Calculations on the reaction [C6H13S]* + Ru(EtCp)2 → EtCp* + [C6H13S]Ru(EtCp) (Ru(EtCp)2 = bis(ethylcyclopentadienyl)ruthenium) at a full inhibitor layer of hexanethiol (bound by HexSH → C6H13S* + ½ H2; 5.6 per nm²), less one molecule per cell, on TiN (100), bare (1.78 nm² cell) with optB88-vdW//r²SCAN+rVV10 (remark: not checked against measurements; from a constrained structure, not a true saddle) yield an ETS − E(separated reactants) of 5.15 eV and an ETS − EIS, with the adsorbed state as initial state (IS) of 6.04 eV.
Calculations on the point defect Ni_Mg in magnesium oxide (MgO) (neutral, 2 unpaired electrons, 1e20 defects/cm³) with PBEsol (partly with r²SCAN force constants) + T-matrix and Boltzmann transport (remark: the same calculation in r2SCAN missed its lab check; leaves out scattering by the defect's spin or reorientation) yield a relative lowering of the 300 K lattice thermal conductivity of 16 % and an excess thermal resistivity at 300 K of 3.4 m K/kW.
With rev-vdW-DF2, we obtain for CH2_ad → CH_ad + H_ad on PtSi (011) (Si-terminated, axes b < a < c) (remark: this method missed its lab check) an activation energy (Ea) relative to the adsorbed reactant state of 1.82 eV.
Calculations on the aqueous oxidation of the Si-Si bond of Si(SiH3)2(OH)-SiH3 (a cluster model of silicon) by H2O2 with H3O⁺ (3 further explicit waters, etchant at 1 mol/L, its parts already together, one-step oxidation) with LC-ωPBE-D3(BJ)/SMD//B3LYP-D4 (remark: this method missed its lab check) yield a Gibbs free energy of the reactant complex relative to the separated reactants at 25 °C of 14.4 kJ mol⁻¹, a Gibbs energy of the transition state relative to the separated reactants (2 Si-O bonds form, Si-Si breaks, O-O breaks and 3 H transfers, 25 °C) of 139.5 kJ/mol and a Gibbs free energy of the product complex relative to the separated reactants at 25 °C of -505.7 kJ mol⁻¹.
Calculations on rocksalt niobium carbide with r²SCAN+rVV10//rev-vdW-DF2 (remark: not checked against measurements) yield an E_form of -0.7 eV per atom. Experimentally, it has a formation enthalpy of -0.6991 eV/atom (298 K).
With RPBE on r²SCAN geometries, we obtain for the point defect Co_Ta in tetragonal Ta4N5 (I4/m) (remark: not checked against measurements) a dissolution energy of Co with elemental bulk Co and Ta as reference states of 2.88 eV.
Calculations on the reaction O-H* + HfI4 → O-HfI3* + HI at a full inhibitor layer of acetylacetone (enol) (bound by Hacac + OH* → C5H7O2* + H2O; 3.3 per nm²), less one molecule per cell, on amorphous HfO2 film surface with an areal OH density of 6.7/nm² (1.19 nm² cell) with r²SCAN+rVV10 (remark: not checked against measurements; one patch of a glass that a learned potential made; the separated products may be too high) yield an overall reaction energy, separated reactants to separated products of -1.23 eV.
With LAK on r²SCAN geometries, we obtain for an O atom (bonded to 1 In, 1 Ga and 2 Zn; 3.75 Å from the defect) at interstitial H (charge +1; as a hydroxyl; nearest metals Zn at 2.5 Å, Zn at 2.5 Å, In at 2.7 Å, Zn at 2.7 Å and In at 3.0 Å) in amorphous oxide with a metal composition of In:Ga:Zn = 2:1:3 (remark: such values missed their lab check; a learned potential made the glass) a ¹⁷O quadrupolar coupling constant C_Q of 2.18 MHz.